First-principles data

crystal; symmetry; system; theory; result
BaGeF6; R-3m; biaxially strained by +1.6% in the (0001) plane; TPSS; "ΔE vs. the undeformed cell -1.306 meV/atom; avg. in-plane stress (+ = tension) 1.473 GPa"
BaSrZr2O6; P4/mmm; +5.4% shear strain between [100] and [001]; optB88-vdW; hole effective mass (harmonic mean over directions) 1.311 m₀